Computed values

Q: What does RPBE//rev-vdW-DF2 give for CO-precovered Rh(111) (9.9 CO per nm²) with adsorbed HCO (surface cell area 1.01 nm²) (remark: the same calculation in rev-vdW-DF2 missed its lab check on clean surfaces; an adsorbed state may be short-lived)?
A: The adsorption energy difference from the bare surface (positive if weaker) is 0.79 eV.

Q: What does RPBE//rev-vdW-DF2 give for the reaction W(N(CH3)2)* → W(CH3NCH2)* + H* on W(110)?
A: The activation energy from the adsorbed reactant is 0.61 eV.

Task: estimate the r²SCAN+rVV10 result for zinc-blende AlN doped with 18.8% Zn on the cation sublattice and compensated by 6.25% vacancies on the N sublattice (zero stress, one Al<sub>39</sub>Zn<sub>9</sub>N<sub>45</sub> special quasirandom structure (SQS)) (remark: the same calculation in HSE06 missed its lab check).
Answer: calculated energy band gap (counting any defect levels) 1.4 eV

Task: estimate the r²SCAN with semicore states result for an In atom (bonded to 6 O at 2.03 to 2.44 Å) in amorphous In-Ga-Zn-O (In:Ga:Zn = 1:1:2) (quenched structure 5, no defects) (remark: such values missed their lab check, which had only other elements; a learned potential made the glass).
Answer: quadrupole coupling constant C_Q of ¹¹⁵In 344 MHz

Q: What does RPBE//rev-vdW-DF2 give for NiO(EtCp) adsorbed on Ni(111) (remark: the same calculation in rev-vdW-DF2 missed its lab check)?
A: The formation energy w.r.t. Ni(s) + CH<sub>4</sub>(g) + H<sub>2</sub>O(g) + H<sub>2</sub>(g) is 8.56 eV.

Q: What does r²SCAN+rVV10 give for a free-standing (112) film of 8 cation layers cut from tetragonal (P42/nmc) HfO2 (indexed on a 3.6 × 3.6 × 5.2 Å cell, at -3% biaxial strain, bare) (remark: this method missed its lab check; it may have no barrier to the lower form; only metastable)?
A: The Δd_1,2/d<sub>bulk</sub> (cation layers counted from the surface, average of both surfaces) is -13.6 %, the Δd_2,3/d<sub>bulk</sub> (cation layers counted from the surface, average of both surfaces) is 3.8 %, the Δd_3,4/d<sub>bulk</sub> (cation layers counted from the surface, average of both surfaces) is 3.3 % and the Δd_4,5/d<sub>bulk</sub> (cation layers counted from the surface, average of both surfaces) is -2.3 %.

Task: estimate the r²SCAN+rVV10//rev-vdW-DF2 result for the reaction CNH* → NH* + C* on Si-terminated ZrSi2(021) (axes c < a < b) (remark: the same calculation in rev-vdW-DF2 missed its lab check).
Answer: activation energy from the adsorbed reactant 0.94 eV

Q: What does harmonic transition-state theory on r²SCAN+rVV10//rev-vdW-DF2 give for the surface reaction CH<sub>3</sub>C(C)O_ads → CH<sub>2</sub>C(C)O_ads + H_ads on single-crystal Ru(10-15) (remark: the same calculation in rev-vdW-DF2 missed its lab check on barriers)?
A: The log10 of the forward rate constant in s⁻¹ at 200 °C is 10.2, the log10 of the forward rate constant in s⁻¹ at 300 °C is 10.6, the log10 of the forward rate constant in s⁻¹ at 400 °C is 10.8 and the log10 of the reverse reaction rate per site in s⁻¹ at unit coverages and 300 °C is 6.4.

Task: estimate the r²SCAN result for a substrate-free layer, 1.23 nm thick, parallel to the (111) plane of CoSi<sub>2</sub> (Fm-3m, #225) (12-atomic-layer slab, both surfaces Si-terminated, unrelaxed spacing of 0.77 Å to the subsurface Co layer, ordered O adlayer (8.2 atoms/nm²) on the top surface, T = 300 K, transport along [1-21]) (remark: not checked against measurements).
Answer: ballistic conductance per unit width at E − E<sub>F</sub> = -0.2 eV 10.2 G₀/nm, ballistic conductance per unit width at E − E<sub>F</sub> = -0.1 eV 10.6 G₀/nm, ballistic conductance per unit width at E − E<sub>F</sub> = +0.1 eV 10.4 G₀/nm and ballistic conductance per unit width at E − E<sub>F</sub> = +0.2 eV 9.53 G₀/nm

Task: estimate the r²SCAN-D4/SMD//B3LYP-D4 with no outer waters result for the aqueous conversion of [Bi(C4H4O6)(H2O)5]⁺ (distorted pentagonal bipyramidal, singlet, ligand bound by 1 alcohol O and 1 carboxyl O, protonated at alcohol O and carboxyl O) to [Bi(C4H4O6)(H2O)2]⁺ (square pyramidal, singlet, ligand bound by 1 alcohol O, 1 alcohol OH and 1 carboxyl O, protonated at carboxyl O and coordinated alcohol O) (balanced by liquid water; ligand, in any protonation state: L-tartrate) (remark: not checked against measurements).
Answer: standard Gibbs free energy change at 25 °C 11.1 kJ mol⁻¹

Task: estimate the ωB97M-V/C-PCM//B3LYP-D4 result for aq. HO<sub>2</sub>⁻ oxidation of SiH<sub>2</sub>(OH)-Ge(SiH<sub>3</sub>)<sub>3</sub> (Si-Ge bond, cluster model for SiGe) (stepwise oxidation mechanism, 3 additional explicit waters, etchant concentration 1 mol/L) (remark: this method missed its lab check; the change with temperature is unreliable; ωB97M-V's barriers for Ge and SiGe are far above those from measured etch rates).
Answer: lg(k/s⁻¹) per bond from Eyring theory at 80 °C and c(etchant) = 1 mol/L 8.4

Q: What does ωB97M-V//ωB97X-D3(BJ) give for gaseous GeMe3(OPh) (name: trimethyl(phenoxy)germane) (remark: the ion is at best metastable)?
A: The Ge 4p character of the excess-electron orbital in the relaxed anion is 43 %, the Ge 4s character of the excess-electron orbital in the relaxed anion is 17 %, the C 2p character of the excess-electron orbital in the relaxed anion is 14 %, the O 2p character of the excess-electron orbital in the relaxed anion is 12 %, the H 1s character of the excess-electron orbital in the relaxed anion is 6 % and the √⟨r²⟩ of the excess-electron orbital at the anion's equilibrium structure is 2.1 Å.